When a Hf atom (in C6H15HfO3; bonded to 3 O, and to 2 O of the surface) of the adsorbed product of the step O-Hf(OiPr)3* + H2O → O-Hf(OH)(OiPr)2* + iPrOH (earlier: Hf(OiPr)4 monomer binds at O-H and loses OiPr as iPrOH) on (101) surface of α-cristobalite SiO2 with a single-silanol density of 4.9 nm⁻² (at a coverage of 0.61/nm²) is calculated with HSE06 ΔSCF on r²SCAN+rVV10 geometries (remark: its lab check passed, but had no case like this; its calibration, in a metal, may not carry over; the product may have lower forms; less sure for a transition metal in a compound), the BE(Hf 4f7/2) relative to E_vac of the surface prior to adsorption (single-line experimental calibration) is 22.26 eV. When an In atom (bonded to 6 O at 2.09 to 2.29 Å) in low-density a-InGaZnO4 (ρ = 5.53 g/cm³) (no defects, quench #3) is calculated with LAK on r²SCAN geometries (remark: such values missed their lab check, which had only other elements; a learned potential made the glass), the nuclear quadrupole interaction constant C_Q(¹¹⁵In) is -229 MHz. We ran r²SCAN+rVV10//rev-vdW-DF2 on CH2CCH* + O* -> CHCCH* + OH* on Ru (10-11) (remark: the same calculation in rev-vdW-DF2 missed its lab check) and found that its E_act vs. separately adsorbed reactants is 1.53 eV.